Computed values

According to HSE06, titanium at the hafnium position (Ti_Hf) in ordered Hf₀.₅Zr₀.₅V₂ (space group F4̄3m, No. 216) (substitution level 1/4) (remark: doubtful: the cells may differ in a second way, such as a distortion that only some of them made, so their differences needn't come from the stated change) has a N(E) within ~0.4 eV of EF of 1.406 states/eV per atom.
At the PBEsol level, a neutral Pt vacancy in Pt3Pd3Ge2Si (space group P3) (27-atom cell, from the pure elements) shows a formation energy of 1.16 eV.
According to r²SCAN, a neutral indium vacancy (VIn) (site 2 of 7) in In₇P₃As₄ (space group R3m, No. 160) (simulation box of 42 atoms) has an average nearest-neighbor outward relaxation at the defect site of -0.229 Å and a largest displacement of a host atom of 0.320 Å.
According to PBEsol, the (100) surface plane of KCuO₂ (potassium cuprate(III)) (space group Cmcm, No. 63) (11.2 Å thick) has an ionisation energy of 3.78 eV.
According to HSE06, ScFe2GeC (space group Cmcm) has a calculated band gap Eg of 0.00 eV.
At the OFR2 level, Hf2ZrCo4Si4 (space group Immm) shows a N(E) within ~0.4 eV of EF of 0.661 states/eV per atom.
According to r²SCAN+D3(BJ), ordered CuS₀.₅Te₀.₅ (space group P4mm, No. 99) has a unit cell dimension a of 3.704 Å and a c-axis lattice parameter of 5.564 Å.
According to PBEsol, a neutral Hf-on-Cu antisite (site 4 of 4) in HfCu8In3 (space group P3m1) (36-atom cell, from the pure elements) has a formation energy of 1.18 eV.
At the r²SCAN level, a neutral Ge interstitial in La3AgAl3Ge2 (space group P31m) (27-atom cell) shows a largest displacement of a host atom of 1.588 Å.
At the r²SCAN level, the (0001) surface plane of Cu₃Si (tricopper silicide) (space group P6₃/mmc, No. 194) (6.1 Å thick) shows a surface energy of 1.28 J m-2.
At the mBEEF level, K₂PbSnGeSe₄ (space group Cm, No. 8) (remark: doubtful) shows a hole effective mass mh* harmonically averaged over directions of 0.382 mₑ.
According to HSE06, the (101) surface plane of Sr₂Ag intermetallic (space group I4/mcm, No. 140) (13.2 Å thick) has a work function Φ of 2.55 eV.
According to MS-B86bl, a neutral hafnium vacancy (VHf) (site 4 of 4) in Hf₄PtSe₆Te₄ (space group P3m1, No. 156) (vs. pure elements, 45 atoms/cell) (remark: doubtful: it includes the strain energy of another functional's geometry) has a formation energy of 4.13 eV.
According to HSE06, the (11-20) surface of Pb2SnSTe2 (space group P-3m1) (4.4 Å film) has a conduction band minimum below the vacuum level of 3.20 eV.
According to LDA, arsenic at the oxygen position (AsO) in KZn₂BO₃Br₂ (space group R32, No. 155) (substitution level 1/12) has a net spin magnetisation per cell of 1 μ_B and a largest local spin magnetic moment μ_spin of 0.659 μ_B.
At the r²SCAN level, a neutral palladium vacancy (VPd) (12-fold site) in lanthanum palladium silicide La₂Pd₅Si₂ (space group P4/mmm, No. 123) (simulation box of 36 atoms) shows a largest displacement of a host atom of 0.205 Å.
At the LDA level, a free-standing 2D crystal of ordered Hf₀.₂₅Zr₀.₇₅S₂ (space group P2/m, No. 10) (1 layer thick) (remark: doubtful) shows an effective mass of electrons of 0.47 mₑ.
At the r²SCAN+rVV10 level, Ca3Y3As2PS3 (space group Cm) shows a hole effective mass mh* harmonically averaged over directions of 0.422 mₑ and a ΔH_mix relative to CaYAsS (R3m) and CaYPS (R3m) of 1.003 meV atom⁻¹.
According to r²SCAN, the iron manganese tin nitride Fe₂MnSnN (space group P4/mmm, No. 123) (remark: doubtful) has a bulk elastic modulus of 117 GPa.
At the PBEsol+SOC level, the (100) surface plane of beryllium osmium silicide BeOsSi (space group I4mm, No. 107) (8.9 Å thick) (remark: doubtful: it includes the strain energy of another functional's geometry) shows a surface energy of 3.16 J m-2.
At the r²SCAN+SOC level, nickel at the germanium position (NiGe) (site 2 of 2) in CrSi2-type tantalum digermanide (dopant: Ni, 5.56%) shows a N(E) within ~0.4 eV of EF of 0.314 states/eV per atom.
According to PBEsol, the (100) surface plane of MnPd₂Ga intermetallic (space group I4/mmm, No. 139) (4.0 Å thick) has a N(E) within ~0.2 eV of EF of 0.462 states/eV per atom, a DOS spin polarization near EF of 1.22 % and a largest local spin magnetic moment μ_spin of 4.155 μ_B.
According to HSE06, the barium tin sulfide BaSnS₃ (space group C2/m, No. 12) has a calculated band gap Eg of 2.89 eV.
At the r²SCAN+SOC level, Au4Cu2Zn3 (space group C2/m) shows a cell volume per atom of 14.9 Å^3/atom.